Calculated properties

Calculations on calcite-type TiBO3 (R-3c) with r2SCAN yield a formation energy of -2.86 eV/atom.